Crystal  System  Functional  Remark  Eth (thermochemical, 0 K) [eV]
dissociative attachment process e + AsOF3 → F + AsOF2⁻ in the gas phase  -  CCSD(T)//ωB97X-D3(BJ)  not checked against measurements  0.47
gas-phase dissociative ionization e⁻ + GaMe(iBu) → Ga(iBu)⁺ + CH3 + 2 e⁻  -  B2GP-PLYP-D3(BJ)//ωB97X-D3(BJ)  not checked against measurements  8.59
gas-phase dissociative electron attachment e⁻ + AlMe2Cl → AlMe2⁻ + Cl  -  CCSD(T)//ωB97X-D3(BJ)  not checked against measurements  4.29
ion-pair process e⁻ + TiCl4(AsH3) → [TiCl4]⁻ + [AsH3]⁺ + e⁻ (gas phase)  -  B2GP-PLYP-D3(BJ)//ωB97X-D3(BJ)  not checked against measurements  7.17
gas-phase dissociative ionization e⁻ + SiHMe3 → SiHMe2 + CH3⁺ + 2 e⁻  -  B2GP-PLYP-D3(BJ)//ωB97X-D3(BJ)  not checked against measurements  13.56
gas-phase dissociative electron attachment e⁻ + ZrMeF → ZrMe⁻ + F  -  PBE0-D3(BJ)//ωB97X-D3(BJ)  not checked against measurements; a ground state's spin is unsure  6.01
gas-phase DEA channel PH(SiH3) + e⁻ → PH⁻ + SiH3  -  CCSD(T)//ωB97X-D3(BJ)  not checked against measurements  1.80
gas-phase dissociative electron attachment e⁻ + Me-amd → CH3NC(CH3)N⁻ + CH3  parent molecule: the neutral radical of the N,N'-dimethylacetamidinato ligand  CCSD(T)//ωB97X-D3(BJ)  not checked against measurements  1.31